DFT results

Calculations on the (010) face of Co3Si (Cmcm) (thickness t = 11.0 Å) with PET-OMat-S (machine-learned potential) yield a specific surface energy of 2.43 J/m2.
Calculations on a neutral Ti-site vacancy (VTi) in TiScN (Pnma) (24-atom supercell, referenced to the pure elements) with MACE-MPA-0 (machine-learned potential) yield a defect formation enthalpy ΔH_f of 2.34 eV.
Calculations on a neutral Ir-on-Ta antisite in Ta2IrB2 (P4/mbm) (30-atom cell) with r2SCAN meta-GGA yield an average displacement of first-nearest-neighbor atoms away from the defect site of -0.015 angstrom and a maximum atomic displacement in the host lattice of 0.094 angstrom.
Calculations on Ga incorporated on the Zn sublattice (GaZn) in ZnNiMg4 (Fmmm) (1 of 4 replaced) with optB88-vdW (remark: doubtful: it includes the strain energy of another functional's geometry) yield an energy of substitution of -0.16 eV.
With HSE06 hybrid DFT, we obtain for Br incorporated on the O sublattice (BrO) in rhombohedral TiBaO3 (1 of 21 replaced) an energy of substitution of 5.27 eV.
With r2SCAN+D3(BJ)-ATM, we obtain for Te substituting for Bi (site 1 of 2) in CaBiO3 (R3) (1 in 6) a net μ_spin per cell of 1 Bohr magnetons and a maximum local spin moment of 0.175 Bohr magnetons.
Calculations on Fe incorporated on the Co sublattice (FeCo) (6-fold site) in Co9LaMg2 (R-3m) (dopant: Fe, 11.1%) with r2SCAN meta-GGA yield an electronic density of states near the Fermi level (within about 0.4 eV) of 0.895 states/eV per atom, a degree of spin polarisation around E_F of -68.19 %, a net μ_spin per cell of 14.5 Bohr magnetons and a maximum local spin moment of 2.659 Bohr magnetons.
With PBEsol+DMFT, we obtain for a neutral Al-site vacancy (VAl) (next to 12 Al) in Al4CuCo (P3m1) (24-atom supercell) a max. long-lived d moment (PM state) of 0.376 Bohr magnetons and a maximum short-time (τ = 0) d-shell moment of 1.409 Bohr magnetons.